First-principles data

CdBeS2 in Pmc21 by r2SCAN shifted to the HSE06 gap → refractive index for 589 nm light polarised parallel to the a-axis 2.32, refractive index at 589 nm for light polarized along b 2.42, RI at 589 nm (along c) 2.40